Computed values

r2SCAN gives TiRhCu2 (space group I4/mmm) (-1.5% [100] uniaxial strain) a volume per atom of 13 Å3/atom.
r2SCAN predicts that LiAs3O8 (space group C2/m) has a heat of formation of -1.4 eV/atom.
PBEsol gives NaLaTl2I6 (space group R3) (remark: doubtful) an average electron effective mass of 5.80 mₑ.
vdW-DF-cx gives Cu2TeS (space group Cmc21) (on the lattice of Ag2TeS) (remark: doubtful: a control may not isolate what it is meant to, or may not be quite as described) a density of electronic states g(E) within roughly 0.2 eV on either side of the Fermi level of 0.235 states/eV per atom.
SOGGA gives Ti2V2SSe7 (space group P3m1) (same cell size and shape as Ti2Mo2SSe7) a density of electronic states g(E) within roughly 0.4 eV on either side of the Fermi level of 0.475 states/eV per atom, a spin polarisation near the Fermi level of -13.62 % and a largest on-site spin moment of 0.898 μ_B.
PET-OMat-S (machine-learned potential) gives Ta2Ir5Mn (space group Amm2) a bulk modulus B of 241 GPa.
PET-OMat-S (machine-learned potential) gives fcc Cu (+1.5% [001] uniaxial strain) an elastic strain energy of 0.638 meV per atom and a σ (uniaxial, tension positive) of 1.170 GPa.
r²SCAN+D4 predicts that C6H6In2I2Se4 (space group P-1) (at 1 GPa) (remark: doubtful) has an orientationally averaged effective hole mass (harmonic average) of 3.236 mₑ.